DFT results

Cr1 Cu2 (I4/mmm); MACE-MPA-0 (machine-learned potential) (remark: not the ground state); lowest zone-centre optic mode frequency (negative when imaginary) 122.5 cm⁻¹
Ga1 Pd1 Pt2 Sc4 (R-3m); MACE-MPA-0 (machine-learned potential); lowest zone-centre optic mode frequency (negative when imaginary) 48.75 cm⁻¹
Be1 N2 O1 Zn3 (P4/mmm); MACE-MPA-0 (machine-learned potential); lowest zone-centre optic mode frequency (negative when imaginary) 94.08 cm⁻¹
C6H22Br4N2Sn (P-1), at 3 GPa; rVV10; lowest zone-centre optic mode frequency (negative when imaginary) 42.58 cm⁻¹
In1 Mg2 Y3 (P-3m1); PET-OMat-S (machine-learned potential); lowest zone-centre optic mode frequency (negative when imaginary) 74.13 cm⁻¹
Mo5 Nb1 (Cmmm); DFT-PBEsol; lowest zone-centre optic mode frequency (negative when imaginary) 165.4 cm⁻¹
4H-germanium (P6_3/mmc), shear strain of +3% between the [0001] and [11-20] directions; DFT-r2SCAN; lowest zone-centre optic mode frequency (negative when imaginary) 50.70 cm⁻¹
Ga2SeS (R3m), +2% biaxial strain in the (0001) plane, other dimensions held; rev-vdW-DF2; lowest zone-centre optic mode frequency (negative when imaginary) 60.98 cm⁻¹